Computed values

Compound & Space group & Case & Theory & Result \\
\hline
Cu1 O1 Te1 Y1 & P4/nmm & - & r²SCAN & Te 5s electron count per atom (filled states) 1.7; occupied Te 5s band center relative to the valence band maximum -11.91 eV; Te 5p electron count per atom (filled states) 4.8; occupied Te 5p band center relative to the valence band maximum -3.42 eV \\
Fe1 Mn5 O24 P6 & P1 & - & r2SCAN+U & compression modulus 141 GPa \\
TaF5 & Pnma & - & r2SCAN+rVV10 & Ta 5d electron count per atom (filled states) 2.0; occupied Ta 5d band center relative to the valence band maximum -2.82 eV; F 2p electron count per atom (filled states) 5.5; occupied F 2p band center relative to the valence band maximum -1.47 eV \\
Ag1 Au1 In1 Y1 & F$\bar{4}$3m & - & r²SCAN & minimum silver–indium bond distance d$_{min}$ 3.01 angstrom; minimum gold–indium bond distance d$_{min}$ 3.01 angstrom; minimum yttrium–silver bond distance d$_{min}$ 3.01 angstrom \\
Ag2 Ba1 Se2 & I4/mmm & - & HSE06 & calculated E$_{gap}$ 1.6 eV \\
Cs1 Cu1 Se4 Sm2 & Cmcm & - & r2SCAN+rVV10 & average Bader charge of Cs 0.77 e; average Bader charge of Sm 1.87 e; average Bader charge of Cu 0.35 e; average Bader charge of Se -1.21 e \\
Sr4Hf3O10 & I4/mmm & - & r2SCAN shifted to the HSE06 gap & refractive index extrapolated to infinite wavelength 1.92; clamped-ion dielectric permittivity ε(∞) 3.70; 589 nm refractive index 1.95; Δn(λ → ∞) 0.015; birefringence at a wavelength of 589 nm 0.016; Abbe's number 43 \\
F6 H18 N4 O10 S2 Te2 & P1 & - & r2SCAN+rVV10 & pressure derivative of the band gap 92.2 meV/GPa; calculated band gap volume deformation potential -2.28 eV; calculated volume deformation potential of the minimum direct band gap -2.35 eV; modulus of hydrostatic compression 24.7 GPa \\
Al2 Ca6 Ga1 & Immm & - & r²SCAN & E$_{form}$ -0.2 eV per atom \\
Dy3 Os1 & Pnma & - & r²SCAN & total DOS at the Fermi energy calculated with SOC 0.62 per eV per atom \\
Bi1 In1 P1 Sr2 & P2$_{1}$/m & - & r2SCAN+rVV10 & average interband ε₂ between 800 and 2500 nm 5.3 \\
Pt1 Rh3 W1 & P$\bar{1}$ & - & r²SCAN & bare Drude plasma energy 4.12 eV; minimum principal-axis bare plasma energy ħω_p,min 3.59 eV; plasmonic FOM (−Re ε/Im ε) at 633 nm 0.27; solar absorptance of an opaque sample 28 %; VLT (10 nm film) 9 %; width of the energy range where the principal components of Re ε differ in sign 0.00 eV \\
Pd5 Sb3 Sr1 & Cmcm & - & r²SCAN & minimum palladium–antimony bond distance d$_{min}$ 2.57 angstrom; minimum strontium–antimony bond distance d$_{min}$ 3.51 angstrom \\
Ga1 Na2 O4 Rh1 & P2/m & - & r²SCAN & atomic volume 10 Å^3/atom \\
Ba2 Fe1 N2 & C2/m & - & r²SCAN & principal EFG component V$_{zz}$ at the Fe site -9.51 ×10²¹ V/m²; asymmetry parameter of the electric field gradient at Fe 0.98 \\
Na2CuMgF6 & P21/c & - & r2SCAN+U & magnetic moment per atom 0.0 Bohr magnetons per atom \\
Ba2 Ir2 Sn3 Zn1 & Cm & 119Sn nuclear gamma resonance (NGR) spectrum & r²SCAN & site-averaged isomer shift δ$_{IS}$ (CaSnO$_{3}$ or SnO$_{2}$ reference) 1.83 mm/s \\
Fe3 Ge1 & I4/mmm & - & r²SCAN & unscreened plasma frequency 6.19 eV; root-mean-square Fermi velocity 5.64 ×10⁵ m/s; figure of merit ρ$_{0λ}$ 8.69 ×10⁻¹⁶ Ω m²; minimum plasma energy ħω_p 6.17 eV; maximum plasma frequency 6.24 eV; resistivity × MFP along the best axis 8.53 ×10⁻¹⁶ Ω m² \\
C$_{8}$H$_{24}$F$_{6}$N$_{7}$NiP & P$\bar{1}$ & - & r2SCAN+rVV10 & average Bader charge of Ni 1.21 e; average Bader charge of C 0.31 e; average Bader charge of P 3.99 e; average Bader charge of N -0.73 e; average Bader charge of H 0.10 e; average Bader charge of F -0.83 e \\
Al1 Mn1 Ni1 Rh1 & F$\bar{4}$3m & - & r²SCAN & average QTAIM atomic volume of Mn 10.4 Å3; average QTAIM atomic volume of Ni 14.3 Å3; average QTAIM atomic volume of Rh 20.8 Å3; average QTAIM atomic volume of Al 6.1 Å3 \\
ordered Ba$_{0.8}$Sr$_{0.2}$HfO$_{3}$ & R$\bar{3}$m & - & r²SCAN & E(VB) − E(VB−1) 0.00 eV \\
Zr3Co2AuAl3 & P-62m & - & r²SCAN & absolute value of the nuclear quadrupole coupling constant of cobalt 83.8 MHz; max. NQR freq. (Co) 18.0 MHz; principal EFG component V$_{zz}$ at the Al site 2.00 ×10²¹ V/m²; asymmetry parameter of the electric field gradient at Al 0.61; absolute value of the nuclear quadrupole coupling constant of aluminum 7.08 MHz; max. NQR freq. (Al) 2.00 MHz \\
La2ZnSn2 & C2/m & - & r²SCAN & total DOS at the Fermi energy calculated with SOC 0.19 per eV per atom \\
O4 Y2 Zn1 & C2/m & - & r²SCAN & compression modulus 130 GPa \\